Computed values

[PBEsol] CuAg2AsSe4 [I-4, #82] (remark: without LO-TO splitting): highest zone-center phonon = 235 cm⁻¹
[HSE06] ZrSi5C6 [R3], on the lattice of TiSi5C6: computed band gap = 1.88 eV